Q: What does DFT (r2SCAN) give for half-Heusler ZrRhSb?
A: The magnetic moment is 0.00 μB per atom.

Q: What does r2SCAN+rVV10 give for CdPtSeO$_{6}$ (P$\bar{3}$1c)?
A: The magnetic moment is 0.00 μB per atom.

Task: estimate the rev-vdW-DF2 result for Bi3Se4 (R-3m).
Answer: magnetic moment 0.00 μB per atom

Task: estimate the r2SCAN+rVV10 result for RbGe$_{3}$As$_{3}$ (Pnma).
Answer: magnetic moment 0.00 μB per atom

Q: What does DFT (r2SCAN) give for BaSbO$_{2}$I (Cmcm)?
A: The magnetic moment is 0.00 μB per atom.

Q: What does r2SCAN+rVV10 give for BaSr4O5 (R-3m)?
A: The magnetic moment is 0.00 μB per atom.

Q: What does DFT (r2SCAN) give for RaHfO3 (Pm-3m)?
A: The magnetic moment is 0.00 μB per atom.

Q: What does DFT (r2SCAN) give for orthorhombic BeSiN2 (Pna21)?
A: The magnetic moment is 0.00 μB per atom.

Task: estimate the DFT (r2SCAN) result for Fe2Co (I4/mmm).
Answer: magnetic moment 2.48 μB per atom

Q: What does optB86b-vdW give for GeSiSe3 (C2/m)?
A: The magnetic moment is 0.00 μB per atom.

Task: estimate the DFT (r2SCAN) result for MgHf2C (P63/mmc).
Answer: magnetic moment 0.00 μB per atom

Q: What does DFT (r2SCAN) give for KVN$_{2}$ (Fd$\bar{3}$m)?
A: The magnetic moment is 0.00 μB per atom.

Task: estimate the DFT (r2SCAN) result for KScSiO$_{4}$ (P31c).
Answer: magnetic moment 0.00 μB per atom

Task: estimate the DFT (r2SCAN) result for DyNiZn (P$\bar{6}$2m) (remark: 4f moments left out).
Answer: magnetic moment 0.00 μB per atom

Q: What does DFT (r2SCAN) give for ReFe$_{15}$ (Pm$\bar{3}$m)?
A: The magnetic moment is 2.26 μB per atom.

Q: What does DFT (r2SCAN) give for CrAl4 (Im-3m)?
A: The magnetic moment is 0.00 μB per atom.

Q: What does r2SCAN+rVV10 give for AgSn$_{4}$Se$_{8}$ (R$\bar{3}$m)?
A: The magnetic moment is 0.00 μB per atom.

Task: estimate the r2SCAN+U result for orthorhombic LaFeO$_{3}$ (Pnma).
Answer: magnetic moment 0.00 μB per atom
As measured, LaFeO3 (Pnma) has a saturation moment per atom of 0.0088 μB (orthorhombic perovskite, single crystal, in a saturating field, weak ferromagnetic moment of canted antiferromagnet).

Q: What does OFR2 give for Ti$_{4}$PdCu (P4/mmm)?
A: The magnetic moment is 0.00 μB per atom.

Q: What does DFT (r2SCAN) give for Ni$_{5}$In (P6/mmm)?
A: The magnetic moment is 0.39 μB per atom.

Q: What does DFT (r2SCAN) give for Fe7Ni5 (Cmmm)?
A: The magnetic moment is 1.99 μB per atom.

Task: estimate the DFT (r2SCAN) result for Zr$_{4}$IrGa (P4/mcc) (remark: the magnetic order is undecided).
Answer: magnetic moment 0.00 μB per atom

Q: What does DFT (r2SCAN) give for Sc$_{5}$As$_{4}$Te (R$\bar{3}$m)?
A: The magnetic moment is 0.00 μB per atom.

Task: estimate the r2SCAN+rVV10 result for Sc3GeN2 (P63/mmc).
Answer: magnetic moment 0.00 μB per atom